Computed values

SrMgPdGe2 in I-4m2 was studied in HSE06, where its electronic density of states near the Fermi level (within about 0.2 eV) equals 0.272 states/eV per atom, its G$_{VRH}$ equals 44.97 GPa, its Young's modulus (Voigt–Reuss–Hill average) equals 111.2 GPa, its second-order elastic constant C$_{11}$ equals 121.4 GPa, its second-order elastic constant C$_{12}$ equals 33.10 GPa and its second-order elastic constant C$_{13}$ equals 46.53 GPa.

MgPbGeO$_4$ in Pmc2$_1$ was studied in PBEsol, where its lowest q = 0 optical phonon frequency ν$_{opt}$ (minus sign if imaginary) equals 60.52 cm^-1.

the potassium cadmium iridium hydride KCdIrH$_6$ in F$\bar{4}$3m was studied in revTPSS, where its volume per atom equals 10.5 Å3/atom.

Within r²SCAN, zinc titanium nitride in I$\bar{4}$2d (+4.5% biaxial strain in the (001) plane) is found to have a calculated E$_{gap}$ of 2.16 eV.

Within AM05, MgRuO$_4$F in C2/m is found to have a total magnetic moment per atom of 0.14 Bohr magnetons per atom.

Hg$_2$Zn$_3$Se$_4$Te in R3m (+1% biaxial strain in the (0001) plane, other dimensions held) was studied in r²SCAN, where its average distance from each atom to its closest neighbor equals 2.554 Å, its shortest Hg–neighbor distance in the first coordination shell equals 2.656 Å and its maximum first-shell Hg–neighbour separation r$_{max}$ equals 2.671 Å.

Within optB88-vdW, HfZrSe$_2$Te$_2$ in P$\bar{3}$m1 is found to have a second-order elastic constant C$_{33}$ of 38.90 GPa, a second-order elastic constant C$_{44}$ of 11.08 GPa and a Voigt-Reuss-Hill Poisson ratio ν$_{VRH}$ of 0.235.

Within PBEsol on HSE06 bands + SOC, InScZnO4 in R3m is found to have a mean mobility of electrons over crystal directions at 300 K of 216.1 cm² V⁻¹ s⁻¹, a basal-plane electron mobility at 300 K of 228.1 cm² V⁻¹ s⁻¹ and a c-axis electron mobility at 300 K of 192.1 cm² V⁻¹ s⁻¹.